Calculated properties

Within HSE06, Ca6O8Sn (Fm-3m) is found to have a computed minimum vertical band gap of 4.917 eV.

CdHg3MgS5 (R3m) was studied in DD-PBE0, where its computed minimum vertical band gap equals 1.004 eV.